| formula | case | method | remark | result |
|---|---|---|---|---|
| self-trapped holes (a peroxide at charge +2) in amorphous InGaZnO4 of low density (5.24 g/cm³) | on atoms within a few Å of an O site at the top of the valence band, originally bonded to Ga at 1.88 Å, Zn at 1.90 Å, In at 2.06 Å | HSE06 | a learned potential made the glass; not checked against measurements, and a related check on crystals missed; a single hole may be bound too weakly; one site in one model | (+/2+) defect level below the bottom of the conduction band 1.38 eV; (0/+) defect level below the bottom of the conduction band 1.78 eV; (+/2+) defect level above the top of the valence band 0.98 eV; (0/+) defect level above the top of the valence band 0.57 eV |
| amorphous SiO₂ surface bearing 4.1 OH groups per nm² | reaction [C2H3O2]* + Ru(C6H6)(chd) → [C2H3O2]Ru(C6H6)* + chd (Ru(C6H6)(chd) = (benzene)(1,3-cyclohexadiene)ruthenium) at a full inhibitor layer of acetic acid (bound by AcOH + OH* → C2H3O2* + H2O; 3.4 per nm²), less one molecule per cell,, 1.45 nm² supercell | rev-vdW-DF2//r2SCAN+rVV10 | not checked against measurements; one patch of a glass that a learned potential made; other bonds change too; the slab has a lower form | reaction energy between isolated reactants and isolated products 0.37 eV |